PET-OMAD-S (machine-learned potential) gives monoclinic BaBiO3 [C2/m] (-1% axial strain in the [010] direction) an energy relative to the unstrained cell of 0.663 meV/atom and a uniaxial stress, positive in tension of -1.296 GPa.
GGA-PBEsol gives InAlO3 [R32] (+0.75% axial strain in the [1-100] direction) an energy relative to the unstrained cell of 0.417 meV/atom and a uniaxial stress, positive in tension of 1.884 GPa.
PET-OMat-S (machine-learned potential) gives TaVMoC2 [R3m] (+3% axial strain in the [1-100] direction) an energy relative to the unstrained cell of 10.78 meV/atom and a uniaxial stress, positive in tension of 9.818 GPa.
PET-OMat-S+D3(BJ) (machine-learned potential) predicts that SrPbHf2O6 [Amm2] (-0.8% axial strain in the [010] direction) has an energy relative to the unstrained cell of 0.695 meV/atom and a uniaxial stress, positive in tension of -1.985 GPa.